Computed values

At the r2SCAN+rVV10 level, Mn4/Pt(111) (lowest flat-lying form) shows a shortest Mn-Mn internuclear distance in the cluster of 2.91 Å, a nearest-neighbor distance to a surface Pt atom of 2.52 Å, a cluster net charge from Bader analysis of 2.74 e, a Hirshfeld-partitioned net spin moment on the supported cluster of 0.1 Bohr magnetons and an E_adh (vs. isolated cluster at its as-adsorbed geometry, positive if bound) of 13.50 eV.